DFT results

transition-state theory on HSE06-D3(BJ)//r2SCAN+rVV10 with a ωB97M-V cluster correction predicts that the reaction BCl3(g) → BCl2* + Cl* (dissociative adsorption) at two bonded surface atoms (bare Si and bare Si) on Si(110) with H termination away from the reaction site (surface supercell of 1.25 nm²) (remark: r2SCAN+rVV10 missed its lab check on barriers; a barrierless path may exist) has a lg(k/s⁻¹), adsorbed state → TS, at 800 °C of 11.8 and a lg(k/s⁻¹), adsorbed state → TS, at 1000 °C of 11.9. transition-state theory on RPBE//r2SCAN+rVV10 gives the reaction Cl* + H* → HCl(g) (recombinative desorption) at neighbouring atoms of two dimers in one row (Si-Cl and Si-H) on Si(001)-(2×1) with H on the surrounding sites and one P atom in the nearest non-bonded equivalent top-layer site (P site unoccupied by H, 2.36 nm² periodic cell) (remark: r2SCAN+rVV10 missed its lab check on barriers; a lower path may exist; the products lie above the transition state) a log k (base 10, s⁻¹), 400 °C of -6.0, a log k (base 10, s⁻¹), 600 °C of -1.4, a log k (base 10, s⁻¹), 800 °C of 1.5 and a log k (base 10, s⁻¹), 1000 °C of 3.4.